Simulation summary

compound  case  method  remark  Cr 2p3/2 BE (vs. EF, one-point calibration to experiment) [eV]
bare (110) face of RuAl  Cr atom (in C5CrO5; bonded to 5 C and O, and to 2 Al of the surface) of reacted Cr(CO)6 (split into C5CrO5 (on Al and Ru) and CO (on Al and Ru)), coverage 1.00 per nm²  r2SCAN ΔSCF on r2SCAN+rVV10 geometries  its lab check passed, but had no case like this; its calibration, in a metal, may not carry over; other products may be lower; less sure for a transition metal in a compound  573.79
bare (110) face of NiAl  Cr atom (in C5CrO5; bonded to 5 C and O) of reacted Cr(CO)6 (split into C5CrO5 (on Al and Ni) and CO (on Ni)), coverage 1.08 per nm²  PBEsol ΔSCF on r2SCAN+rVV10 geometries  its lab check passed, but had no case like this; its calibration, in a metal, may not carry over; other products may be lower; less sure for a transition metal in a compound  574.18
Ru(0001), with a quarter layer of O in hcp hollows (2×2)  Cr atom (in C5CrO5; bonded to 5 C, and to 3 Ru of the surface) of reacted Cr(CO)6 (split into C5CrO5 (on Ru) and CO (on Ru)), coverage 0.99 per nm²  r2SCAN ΔSCF on r2SCAN+rVV10 geometries  its lab check passed, but had no case like this; its calibration, in a metal, may not carry over; other products may be lower; less sure for a transition metal in a compound  574.04